Computed values

| Formula | Case | Theory | Distance between N and its 6 nearest Mg neighbours [Å] | Radial force constant k_r between N and each of its 6 nearest Mg neighbours [eV/Å²] |
|---|---|---|---|---|
| magnesium oxide (MgO) | nitrogen-on-oxygen substitution, q = +1, 2 unpaired spins | HSE06 | 2.20 | 2.1 |